Computed values

Calculations on Mn2TiS4 [Cm] with PBEsol yield an energy of formation of -1.0 eV per atom.
With HSE12s, we obtain for ordered W0.5Mo0.5 (100) [P4/nmm] (11.1 Å film) a computed band gap of 0.0 eV.